Compound, System, Functional, Remark, Result
"amorphous mixed oxide of indium, gallium and zinc in the atomic proportions 1:2:1", nearest metal to an H on metal at interstitial H (charge -1), r2SCAN, such values missed their lab check; a learned potential made the glass; most sites include a lasting rearrangement of the glass; most sites probably have a lower form, largest magnitude of the ⁷¹Ga quadrupole coupling constant C_Q over 5 sites where the metal is Ga 26.8 MHz; 1σ dispersion of the absolute quadrupole coupling constant C_Q of gallium-71 over 5 sites occupied by gallium 6.9 MHz
amorphous indium-gallium oxide (3:1 In:Ga), metal with a share of the trapped electrons at an O vacancy holding one H (charge -1; with two electrons trapped on metals), LAK on r²SCAN geometries, such values missed their lab check; a learned potential made the glass; most sites may ionize in a larger cell; most sites are probably less stable than at charge +1, average absolute value of e²qQ/h (C_Q) for ⁷¹Ga at 6 such sites occupied by gallium 26.3 MHz; lowest gallium-71 quadrupolar coupling magnitude C_Q across 6 sites where the atom is gallium 16.3 MHz; largest magnitude of the ⁷¹Ga quadrupole coupling constant C_Q over 6 sites where the metal is Ga 36.2 MHz; 1σ dispersion of the absolute quadrupole coupling constant C_Q of gallium-71 over 6 sites occupied by gallium 7.1 MHz
amorphous gallium-zinc oxide (5:1 Ga:Zn), metal with a share of the trapped electrons at an O vacancy holding one H (charge -1; with two electrons trapped on metals), HSE06 on r²SCAN geometries, such values missed their lab check; a learned potential made the glass; most sites are probably less stable than at charge +1, average absolute value of e²qQ/h (C_Q) for ⁷¹Ga at 12 such sites occupied by gallium 26.6 MHz; lowest gallium-71 quadrupolar coupling magnitude C_Q across 12 sites where the atom is gallium 13.3 MHz; largest magnitude of the ⁷¹Ga quadrupole coupling constant C_Q over 12 sites where the metal is Ga 38.7 MHz; 1σ dispersion of the absolute quadrupole coupling constant C_Q of gallium-71 over 12 sites occupied by gallium 7.2 MHz; size of the quadrupole coupling C_Q of ⁷¹Ga (mean over the 6 sites where it's bonded to 3 O) 31.6 MHz; size of the quadrupole coupling C_Q of ⁷¹Ga (mean over the 4 sites where it's bonded to 3 O and 1 H) 24.8 MHz
"amorphous mixed oxide of indium, gallium and zinc in the atomic proportions 1:3:2", metal atom (of those within 4 Å) whose 1s level changes most at interstitial H (charge +1), HSE06 on r²SCAN geometries, such values missed their lab check; a learned potential made the glass, largest magnitude of the ⁷¹Ga quadrupole coupling constant C_Q over 8 sites where the metal is Ga 36.7 MHz; 1σ dispersion of the absolute quadrupole coupling constant C_Q of gallium-71 over 8 sites occupied by gallium 9.9 MHz
amorphous In-Ga-Zn oxide (In:Ga:Zn = 1:4:1), nearest metal to an H on metal at an O vacancy holding one H (charge -1; with two electrons trapped on metals), HSE06 on r²SCAN geometries, such values missed their lab check; a learned potential made the glass; some sites may ionize in a larger cell; some sites include a lasting rearrangement of the glass; most sites are probably less stable than at charge +1, average absolute value of e²qQ/h (C_Q) for ⁷¹Ga at 6 such sites occupied by gallium 26.4 MHz; lowest gallium-71 quadrupolar coupling magnitude C_Q across 6 sites where the atom is gallium 13.2 MHz; largest magnitude of the ⁷¹Ga quadrupole coupling constant C_Q over 6 sites where the metal is Ga 39.6 MHz; 1σ dispersion of the absolute quadrupole coupling constant C_Q of gallium-71 over 6 sites occupied by gallium 10.4 MHz; size of the quadrupole coupling C_Q of ⁷¹Ga (mean over the 3 sites where it's bonded to 3 O and 1 H) 27.4 MHz; size of the quadrupole coupling C_Q of ⁷¹Ga (mean over the 3 sites where it's bonded to 4 O and 1 H) 25.5 MHz
"amorphous mixed oxide of indium, gallium and zinc in the atomic proportions 2:1:1", nearest metal to an H on metal at an O vacancy holding two H (charge 0), LAK on r²SCAN geometries, such values missed their lab check; a learned potential made the glass; some sites include a lasting rearrangement of the glass, average absolute value of e²qQ/h (C_Q) for ⁷¹Ga at 4 such sites occupied by gallium 24.1 MHz; lowest gallium-71 quadrupolar coupling magnitude C_Q across 4 sites where the atom is gallium 21.0 MHz; largest magnitude of the ⁷¹Ga quadrupole coupling constant C_Q over 4 sites where the metal is Ga 31.9 MHz; 1σ dispersion of the absolute quadrupole coupling constant C_Q of gallium-71 over 4 sites occupied by gallium 5.3 MHz
amorphous In-Ga-Zn oxide (In:Ga:Zn = 2:3:1), metal atom (of those within 4 Å) whose 1s level changes most at interstitial H (charge +1), r2SCAN, such values missed their lab check; a learned potential made the glass, average absolute value of e²qQ/h (C_Q) for ⁷¹Ga at 5 such sites occupied by gallium 18.1 MHz; lowest gallium-71 quadrupolar coupling magnitude C_Q across 5 sites where the atom is gallium 8.1 MHz; largest magnitude of the ⁷¹Ga quadrupole coupling constant C_Q over 5 sites where the metal is Ga 25.5 MHz; 1σ dispersion of the absolute quadrupole coupling constant C_Q of gallium-71 over 5 sites occupied by gallium 7.5 MHz
"amorphous mixed oxide of indium, gallium and zinc in the atomic proportions 5:1:6", metal with a share of the trapped electrons at an O vacancy (charge 0), HSE06 on r²SCAN geometries, such values missed their lab check; a learned potential made the glass; some sites may ionize in a larger cell; some sites include a lasting rearrangement of the glass, average absolute value of e²qQ/h (C_Q) for ⁷¹Ga at 6 such sites occupied by gallium 15.3 MHz; lowest gallium-71 quadrupolar coupling magnitude C_Q across 6 sites where the atom is gallium 10.4 MHz; largest magnitude of the ⁷¹Ga quadrupole coupling constant C_Q over 6 sites where the metal is Ga 22.9 MHz; 1σ dispersion of the absolute quadrupole coupling constant C_Q of gallium-71 over 6 sites occupied by gallium 4.4 MHz
amorphous InGaZnO4 of low density (4.75 g/cm³), nearest metal to an H on metal at an O vacancy holding one H (charge -1; with two electrons trapped on metals), LAK on r²SCAN geometries, such values missed their lab check; a learned potential made the glass; most sites may ionize in a larger cell; some sites include a lasting rearrangement of the glass; most sites are probably less stable than at charge +1, average absolute value of e²qQ/h (C_Q) for ⁷¹Ga at 16 such sites occupied by gallium 16.9 MHz; lowest gallium-71 quadrupolar coupling magnitude C_Q across 16 sites where the atom is gallium 7.8 MHz; largest magnitude of the ⁷¹Ga quadrupole coupling constant C_Q over 16 sites where the metal is Ga 30.2 MHz; 1σ dispersion of the absolute quadrupole coupling constant C_Q of gallium-71 over 16 sites occupied by gallium 7.2 MHz
glassy Ga2O3, metal with a share of the trapped electrons at interstitial H (charge -1; with two electrons trapped on metals), LAK on r²SCAN geometries, such values missed their lab check; a learned potential made the glass; most sites include a lasting rearrangement of the glass; most sites are probably less stable than at charge +1, average absolute value of e²qQ/h (C_Q) for ⁷¹Ga at 29 such sites occupied by gallium 27.7 MHz; lowest gallium-71 quadrupolar coupling magnitude C_Q across 29 sites where the atom is gallium 13.2 MHz; largest magnitude of the ⁷¹Ga quadrupole coupling constant C_Q over 29 sites where the metal is Ga 47.6 MHz; 1σ dispersion of the absolute quadrupole coupling constant C_Q of gallium-71 over 29 sites occupied by gallium 7.7 MHz; size of the quadrupole coupling C_Q of ⁷¹Ga (mean over the 20 sites where it's bonded to 3 O) 28.3 MHz; size of the quadrupole coupling C_Q of ⁷¹Ga (mean over the 8 sites where it's bonded to 4 O) 23.8 MHz
"amorphous mixed oxide of indium, gallium and zinc in the atomic proportions 1:1:2", metal atom (of those within 4 Å) whose 1s level changes most at an O vacancy (charge +2), LAK on r²SCAN geometries, such values missed their lab check; a learned potential made the glass; some sites aren't minima in HSE06; most sites include a lasting rearrangement of the glass, average absolute value of e²qQ/h (C_Q) for ⁷¹Ga at 4 such sites occupied by gallium 37.7 MHz; lowest gallium-71 quadrupolar coupling magnitude C_Q across 4 sites where the atom is gallium 24.9 MHz; largest magnitude of the ⁷¹Ga quadrupole coupling constant C_Q over 4 sites where the metal is Ga 62.0 MHz; 1σ dispersion of the absolute quadrupole coupling constant C_Q of gallium-71 over 4 sites occupied by gallium 17.0 MHz
amorphous In-Ga oxide (In:Ga = 1:1), nearest metal to an H on metal at an O vacancy holding one H (charge -1; with two electrons trapped on metals), LAK on r²SCAN geometries, such values missed their lab check; a learned potential made the glass; some sites may ionize in a larger cell; most sites are probably less stable than at charge +1, average absolute value of e²qQ/h (C_Q) for ⁷¹Ga at 7 such sites occupied by gallium 14.9 MHz; lowest gallium-71 quadrupolar coupling magnitude C_Q across 7 sites where the atom is gallium 8.8 MHz; largest magnitude of the ⁷¹Ga quadrupole coupling constant C_Q over 7 sites where the metal is Ga 23.7 MHz; 1σ dispersion of the absolute quadrupole coupling constant C_Q of gallium-71 over 7 sites occupied by gallium 5.6 MHz
"amorphous mixed oxide of indium, gallium and zinc in the atomic proportions 1:3:6", metal with a share of the trapped electrons at an O vacancy holding one H (charge -1; with two electrons trapped on metals), LAK on r²SCAN geometries, such values missed their lab check; a learned potential made the glass; some sites may ionize in a larger cell; some sites aren't minima in HSE06; some sites include a lasting rearrangement of the glass; most sites are probably less stable than at charge +1, average absolute value of e²qQ/h (C_Q) for ⁷¹Ga at 7 such sites occupied by gallium 23.2 MHz; lowest gallium-71 quadrupolar coupling magnitude C_Q across 7 sites where the atom is gallium 18.1 MHz; largest magnitude of the ⁷¹Ga quadrupole coupling constant C_Q over 7 sites where the metal is Ga 31.1 MHz; 1σ dispersion of the absolute quadrupole coupling constant C_Q of gallium-71 over 7 sites occupied by gallium 4.1 MHz
amorphous In-Ga oxide (In:Ga = 1:2), metal atom (of those within 4 Å) whose 1s level changes most at interstitial H (charge +1), r2SCAN, such values missed their lab check; a learned potential made the glass; some sites include a lasting rearrangement of the glass, average absolute value of e²qQ/h (C_Q) for ⁷¹Ga at 7 such sites occupied by gallium 18.5 MHz; lowest gallium-71 quadrupolar coupling magnitude C_Q across 7 sites where the atom is gallium 6.8 MHz; largest magnitude of the ⁷¹Ga quadrupole coupling constant C_Q over 7 sites where the metal is Ga 28.8 MHz; 1σ dispersion of the absolute quadrupole coupling constant C_Q of gallium-71 over 7 sites occupied by gallium 8.0 MHz
"amorphous mixed oxide of indium, gallium and zinc in the atomic proportions 1:1:4", metal with a share of the trapped electrons at an O vacancy (charge 0), HSE06 on r²SCAN geometries, such values missed their lab check; a learned potential made the glass; some sites include a lasting rearrangement of the glass, average absolute value of e²qQ/h (C_Q) for ⁷¹Ga at 8 such sites occupied by gallium 18.8 MHz; lowest gallium-71 quadrupolar coupling magnitude C_Q across 8 sites where the atom is gallium 9.9 MHz; largest magnitude of the ⁷¹Ga quadrupole coupling constant C_Q over 8 sites where the metal is Ga 34.8 MHz; 1σ dispersion of the absolute quadrupole coupling constant C_Q of gallium-71 over 8 sites occupied by gallium 8.3 MHz
amorphous indium-gallium oxide (1:5 In:Ga), metal with a share of the trapped electrons at an O vacancy holding one H (charge -1; with two electrons trapped on metals), HSE06 on r²SCAN geometries, such values missed their lab check; a learned potential made the glass; some sites include a lasting rearrangement of the glass; most sites are probably less stable than at charge +1, average absolute value of e²qQ/h (C_Q) for ⁷¹Ga at 7 such sites occupied by gallium 19.2 MHz; lowest gallium-71 quadrupolar coupling magnitude C_Q across 7 sites where the atom is gallium 6.4 MHz; largest magnitude of the ⁷¹Ga quadrupole coupling constant C_Q over 7 sites where the metal is Ga 26.4 MHz; 1σ dispersion of the absolute quadrupole coupling constant C_Q of gallium-71 over 7 sites occupied by gallium 6.6 MHz